Computed values

crystal & space group & case & method & remark & ionization energy [eV] & experimental value \\
\hline
CdFrI$_{3}$(110) surface & C2/m & film 17.4 angstroms in thickness & HISS+SOC & - & 6.8 & - \\
Cd2CuP2O8 & P-1 & (001) surface, 13.0 Å film & HISS & - & 8.5 & - \\
Y$_{2}$O$_{3}$ & - & (001) thin film, thickness ≈ 13 Å & DFT-LDA & - & 4.4 & - \\
OsCsNO$_{3}$(010) surface & Pnma & film 7.3 angstroms in thickness & GGA-PBEsol & - & 7.1 & - \\
In3GaP3Sb & Amm2 & (010) surface, 20.9 Å film & mBEEF & - & 4.8 & - \\
ZnTe(100) surface & P4$_{2}$/mnm & film 18.5 angstroms in thickness & HSE & - & 5.8 & ZnTe (cubic): ionisation energy = 5.76 eV (298 K, photoelectric threshold) \\
MnCrY$_{2}$O$_{6}$(010) surface & P2$_{1}$/c & film 11.3 angstroms in thickness & r²SCAN & not the ground state & 4.6 & - \\
Cu$_{2}$BaSb$_{2}$Se$_{6}$(010) surface & P$\bar{1}$ & film 20.4 angstroms in thickness & HSE & - & 5.8 & - \\
Sr$_{2}$SiO$_{4}$(010) surface & Fddd & film 12.7 angstroms in thickness & HISS & - & 6.5 & - \\
CeS$_{2}$(100) surface & P4/nmm & film 16.0 angstroms in thickness & r²SCAN & - & 6.6 & - \\
CdTe(001) surface & Pnma & film 15.3 angstroms in thickness & GGA-PBEsol & - & 5.2 & CdTe (F-43m): ionisation energy = 5.7 eV \\
MoWSSe$_{3}$ & P2$_{1}$/m & 2D form, 2 layers thick & HISS & - & 5.5 & - \\
Al$_{3}$YO$_{6}$(100) surface & C2/c & film 9.6 angstroms in thickness & DFT-LDA & - & 5.3 & - \\
W$_{5}$S$_{7}$Se$_{3}$ & Cm & 2D form, 1-layer slab & TM & doubtful & 5.4 & - \\
In$_{2}$SSe$_{2}$ & - & As-for-Se substitution (As$_{Se}$) (site 1 of 2) in a sheet, substitution level 1/8 & GGA-PBEsol & doubtful & 5.6 & - \\
AlAuS$_{2}$(11$\bar{2}$0) surface & R$\bar{3}$m & film 12.3 angstroms in thickness & HSE & - & 6.5 & - \\